- H interstitial in amorphous In-Zn-O (In:Zn = 5:1), charge: 0, H–Zn bond: 1.85 Å, nearest O to H: 2.18 Å: DFT-r2SCAN (remark: a learned potential made the glass) Bader net charge on hydrogen -0.07 e
- two-layer SnS<sub>2</sub> with antiparallel alignment and atomic planes ordered AbC AcB from bottom to top, strain: -4% biaxial, stacking order: bottom → top, anions: uppercase: rev-vdW-DF2 with spin-orbit coupling (remark: not checked against measurements) interlayer electrostatic potential difference (top minus bottom, averaged over each layer's atoms) 7.0 mV